DFT results

Formula & Case & Method & Remark & Harmonic wave number of the lowest-energy mode in the band [cm^-1] & Harmonic wave number of the uppermost mode in the band [cm^-1] \\
\hline
Si(100)-(2×1), with one NH2 and one H on each dimer, and every NH2 on the same side of the row & band of the rock of CH3 bonded to Si (the 3rd highest in wavenumber of 3 such; 2 modes per cell) at the reacting site after the step N-H* + SiMe3(NMe2) → N-SiMe3* + HNMe2, 1.2 nm² cell & r2SCAN+rVV10 & the product may have lower forms & 662 & 668 \\